Simulation summary

Ti2PtAl3 (Imma) | GGA-PBEsol | electronic DOS in a window of about ±0.4 eV centered on the Fermi energy 0.632 states/eV per atom
tetragonal Sc₈SnSb₅ (I4̄), lead substitutional on antimony (Pb_Sb) (site 1 of 2), substituted fraction x = 1/10 | HSE | electronic DOS in a window of about ±0.4 eV centered on the Fermi energy 0.779 states/eV per atom
tetragonal YSi₃ (I4/mmm) | r²SCAN+rVV10 | electronic DOS in a window of about ±0.4 eV centered on the Fermi energy 0.334 states/eV per atom
A15 V₃Al, germanium substitutional on aluminum (Ge_Al), Ge doping level: 12.5% | r²SCAN | electronic DOS in a window of about ±0.4 eV centered on the Fermi energy 1.395 states/eV per atom
tetragonal Ca₂Pt₄AgGa₃ (P4̄m2) | GGA-PBEsol | electronic DOS in a window of about ±0.4 eV centered on the Fermi energy 0.366 states/eV per atom
Nb2W2S5Te3 (P3m1) | r²SCAN+D3(BJ) | electronic DOS in a window of about ±0.4 eV centered on the Fermi energy 0.455 states/eV per atom
rhombohedral KReF₆ (R3̄m) | r²SCAN | electronic DOS in a window of about ±0.4 eV centered on the Fermi energy 0.469 states/eV per atom | spin polarization near the Fermi level 100 % | maximum atom-resolved spin moment 1.689 μ_B
hexagonal Mg₃Pd (P6₃cm), neutral palladium vacancy (V_Pd), 24-atom host supercell | r²SCAN+D3(BJ)-ATM | electronic DOS in a window of about ±0.4 eV centered on the Fermi energy 0.402 states/eV per atom
cubic V₂MoCr (Fm3̄m) | HSE | electronic DOS in a window of about ±0.4 eV centered on the Fermi energy 0.753 states/eV per atom
hexagonal Pu₂Ir₃Rh₃B₄ (P6/mmm), scandium substitutional on plutonium (Sc_Pu) (next to 6 B, 2 Pu and 12 Rh), substituted fraction x = 1/4 | BEEF-vdW | electronic DOS in a window of about ±0.4 eV centered on the Fermi energy 0.964 states/eV per atom | spin polarization near the Fermi level 60.76 % | total spin moment m_s of the cell 15.26 μ_B | maximum atom-resolved spin moment 5.108 μ_B
orthorhombic Mn₅Fe₃ (Cmmm), neutral iron vacancy (V_Fe) (next to 4 Fe and 8 Mn), 32-atom host supercell | r²SCAN (remark: doubtful: the cell may not be fully relaxed) | electronic DOS in a window of about ±0.4 eV centered on the Fermi energy 0.877 states/eV per atom | spin polarization near the Fermi level -17.88 % | total spin moment m_s of the cell 99.32 μ_B | maximum atom-resolved spin moment 3.560 μ_B
trigonal Ni₂CoIn₂ (P3̄m1) | GGA-PBEsol | electronic DOS in a window of about ±0.4 eV centered on the Fermi energy 1.102 states/eV per atom | spin polarization near the Fermi level -55.11 % | maximum atom-resolved spin moment 1.750 μ_B